Within r²SCAN, tetragonal URuGa<sub>5</sub> (P4/mmm, no. 123) is found to have a mean Bader basin volume V<sub>Bader</sub> of U of 20.6 Å³, a mean Bader basin volume V<sub>Bader</sub> of Ru of 19.4 Å³ and a mean Bader basin volume V<sub>Bader</sub> of Ga of 17.3 Å³. orthorhombic AgBi<sub>2</sub>SbS<sub>5</sub> (Cmc2<sub>1</sub>, no. 36) was studied in HSE, where its theoretical E<sub>g</sub> (direct) equals 1.08 eV, its theoretical band gap with SOC equals 0.78 eV and its theoretical lowest direct energy gap with spin–orbit effects equals 0.87 eV. Within r²SCAN, triclinic PtC<sub>6</sub>N<sub>4</sub>H<sub>12</sub>Cl<sub>2</sub> (P-1, no. 2) is found to have a r2SCAN-calculated gap in the absence of spin-orbit effects of 3.09 eV. Within r2SCAN+U, monoclinic BiVSbO<sub>6</sub> (C2/c, no. 15) is found to have a mean Bader basin volume V<sub>Bader</sub> of Bi of 17.9 Å³, a mean Bader basin volume V<sub>Bader</sub> of V of 6.9 Å³, a mean Bader basin volume V<sub>Bader</sub> of Sb of 9.0 Å³ and a mean Bader basin volume V<sub>Bader</sub> of O of 13.7 Å³. rhombohedral Sr<sub>2</sub>Pt<sub>6</sub>SiP (R-3m, no. 166) was studied in r²SCAN, where its interband ε<sub>2</sub> at 3 eV equals 13 and its interband ε<sub>2</sub> at 5 eV equals 4.6. hexagonal Zr<sub>6</sub>Bi<sub>2</sub>Sb (P-62m, no. 189) was studied in r²SCAN, where its modulus of rigidity equals 35.9 GPa, its Young's modulus E equals 96.9 GPa, its Poisson's ratio equals 0.35, its mass per unit volume equals 8.50 g cm⁻³, its bulk modulus B equals 107 GPa and its A^U equals 0.40. vacancy-ordered double perovskite Cs<sub>2</sub>NbCl<sub>6</sub> was studied in r2SCAN+rVV10, where its energy above hull (E<sub>hull</sub>) equals 0.0 meV atom⁻¹, its energy of cohesion equals 3.86 eV per atom and its mass per unit volume equals 3.55 g cm⁻³. orthorhombic Rb<sub>2</sub>NaZnBi<sub>2</sub> (Ibam, no. 72) was studied in r2SCAN+rVV10, where its magnitude of the Na quadrupole coupling constant equals 2.20 MHz, its Na NQR frequency ν<sub>NQR</sub> (highest line) equals 1.10 MHz, its Zn-site V<sub>zz</sub> equals 0.82 ×10²¹ V/m², its asymmetry parameter η of the Zn EFG tensor equals 0.41, its magnitude of the Zn quadrupole coupling constant equals 2.41 MHz and its Zn NQR frequency ν<sub>NQR</sub> (highest line) equals 0.701 MHz. Within r2SCAN+rVV10, monoclinic Ba<sub>4</sub>SnAt<sub>4</sub> (C2/m, no. 12) is found to have a number of electrons in occupied 5p states per Ba atom of 6.0, a centroid of the occupied Ba 5p PDOS (E<sub>VBM</sub> = 0) of -14.37 eV, a number of electrons in occupied 5s states per Sn atom of 1.7, a centroid of the occupied Sn 5s PDOS (E<sub>VBM</sub> = 0) of -5.94 eV, a number of electrons in occupied 5p states per Sn atom of 4.6 and a centroid of the occupied Sn 5p PDOS (E<sub>VBM</sub> = 0) of -0.49 eV. Within r²SCAN, tetragonal Au<sub>2</sub>AgIn (I-4m2, no. 119) (remark: metallic, and in good metals electrons carry most of the heat) is found to have a carrier thermal conductivity at 300 K according to the Wiedemann–Franz law of 78 W/mK, a B/G ratio of 5.52, a longitudinal sound velocity of 3.19 km/s, a transverse sound velocity of 1.22 km/s, an average acoustic velocity of 1.38 km/s, a θ<sub>Debye</sub> of 156 K and a minimal lattice thermal conductivity (k<sub>min</sub>) of 0.45 W/mK. tetragonal Pd<sub>7</sub>GaAs<sub>2</sub>Te<sub>2</sub> (I4/mmm, no. 139) was studied in r²SCAN, where its reflectance at a wavelength of 450 nm equals 61 %, its reflectance at a wavelength of 550 nm equals 69 %, its reflectance at a wavelength of 633 nm equals 70 % and its reflectance at a wavelength of 650 nm equals 69 %. trigonal AcRhRuO<sub>6</sub> (P312, no. 149) was studied in r²SCAN, where its ΔE<sub>f</sub> equals -1.80 eV per atom. Within HSE, orthorhombic Ba<sub>3</sub>Ga<sub>2</sub>SnGe (Imm2, no. 44) is found to have a theoretical band gap of 0.00 eV. Within r²SCAN, monoclinic Hf<sub>10</sub>C<sub>9</sub> (C2/c, no. 15) is found to have a Hf–C nearest-neighbor distance of 2.20 Å. Within r²SCAN, monoclinic Nb<sub>3</sub>CSe<sub>3</sub> (P2<sub>1</sub>/m, no. 11) is found to have a spectral position of the reflectivity minimum of 420 nm and a reflectivity at the dip of 34 %. Sc3TiGa12 (P4/mmm) was studied in r²SCAN, where its reflectance at a wavelength of 450 nm equals 64 %, its reflectance at a wavelength of 550 nm equals 66 %, its reflectance at a wavelength of 633 nm equals 64 % and its reflectance at a wavelength of 650 nm equals 64 %. monoclinic Sc<sub>3</sub>AsSe<sub>2</sub> (C2/m, no. 12) was studied in HSE, where its theoretical band gap equals 0.00 eV. hexagonal Pb<sub>5</sub>Ge<sub>3</sub>O<sub>11</sub> (P-6, no. 174) was studied in r²SCAN, where its theoretical E<sub>g</sub> (direct) equals 2.77 eV and its theoretical band gap with SOC equals 2.55 eV. When Pb5Ge3O11 (P3) is measured, the band gap is 3.2 eV (single crystal, approximate). Within r²SCAN, tetragonal VPt<sub>7</sub>Ge<sub>2</sub> (I4/mmm, no. 139) is found to have a ΔE<sub>f</sub> of -0.47 eV per atom. YV6Sn2Ge4 (P6/mmm) was studied in r²SCAN, where its interband ε<sub>2</sub> at 0.5 eV equals 70, its interband ε<sub>2</sub> at 0.75 eV equals 56, its interband ε<sub>2</sub> at 1 eV equals 41, its interband ε<sub>2</sub> at 1.25 eV equals 31, its interband ε<sub>2</sub> at 1.5 eV equals 22 and its interband ε<sub>2</sub> at 2 eV equals 16. Cs2Pu2O7 (C2/m) was studied in r²SCAN, where its ΔE<sub>f</sub> equals -2.60 eV per atom. Within r2SCAN+rVV10 shifted to the HSE06 gap, triclinic NaCmCl<sub>4</sub> (P-1, no. 2) is found to have a long-wavelength index of refraction of 1.76, an ε<sub>∞</sub> of 3.09, a real refractive index (589 nm) of 1.78, a double refraction at long wavelengths of 0.027, a Δn(589 nm) of 0.029 and an Abbe number of 48. cubic TaNi<sub>4</sub>Pd (F-43m, no. 216) was studied in r²SCAN, where its ratio of absorption cross-section to particle volume for a small sphere suspended in water at wavelengths of 400 to 700 nm equals 11 μm²/μm³ and its ratio of absorption cross-section to particle volume for a small sphere suspended in water at wavelengths of 700 to 1350 nm equals 3.2 μm²/μm³. Within r2SCAN+rVV10, Y4CuTe2Se (P2/m) is found to have an average Y Bader charge of 1.66 e, an average Cu Bader charge of -2.10 e, an average Te Bader charge of -1.46 e and an average Se Bader charge of -1.60 e.